Computed values

Calculations on monoclinic Fe3Co4NiB4 in Cm, monoclinic with r2SCAN+rVV10 yield a mean density of states in a window of roughly ±0.4 eV centred on EF of 0.539 states/eV per atom, a spin polarization P close to the Fermi level of -54.91 % and a largest single-site spin moment (m_max) of 2.665 μB.

Calculations on a (001)-oriented surface of orthorhombic ZrCuGe in Pnma, orthorhombic (14.6 Å thick film) with DFT-LDA yield a mean density of states in a window of roughly ±0.2 eV centred on EF of 0.651 states/eV per atom.

Calculations on rhombohedral Hf2ZrS3Se3 in R3, rhombohedral with hybrid DFT (HSE06) yield a computed maximum bandgap in the neighbourhood of the Fermi energy of 1.377 eV and a computed ε(lowest unoccupied) − ε(highest occupied) of 1.377 eV.

With optB88-vdW, we obtain for In substituting for Pd (site 1 of 3) in La2Pd4Ge3Si in P-4m2 (1 in 16) a mean density of states in a window of roughly ±0.4 eV centred on EF of 0.467 states/eV per atom.